Q: What does vdW-DF-cx give for hafnium zirconium niobium sulfide (HfZrNbS6) [P312] (remark: doubtful: it includes the strain energy of another functional's geometry)?
A: The ΔE_f is -1.57 eV/atom.

Q: What does optPBE-vdW give for an In atom occupying a Mn lattice site (12-fold site) in antiperovskite Mn4N (site fraction 1/32)?
A: The density of states N(E) averaged over approximately E_F ± 0.4 eV is 1.198 states/eV per atom, the spin polarization near the Fermi level is 11.50 %, the net spin magnetic moment per cell is 89.15 μ_B and the maximum local spin moment is 3.639 μ_B.